Computed values

- Cu2S (P43212), +1% uniaxial strain along [110], other dimensions held: LDA average electron effective mass 0.25 m_0
- Al₂SrSe₄ (Cccm): PBEsol average electron effective mass 0.21 m_0
- ZrHf₂S₆, nanosheet, in-plane strain: +2%, biaxial: PBE (remark: doubtful) average electron effective mass 0.52 m_0
- Al₂PAs (R3m): LDA average electron effective mass 0.31 m_0
- B2AlAs3 (Imm2): PBE average electron effective mass 0.35 m_0
- AgLiClBr (P4/mmm): PBEsol average electron effective mass 0.27 m_0
- Zr₂S₃Se, nanosheet: r2SCAN+rVV10 average electron effective mass 0.51 m_0
- In₂YN₃ (P-3m1): PBE average electron effective mass 0.12 m_0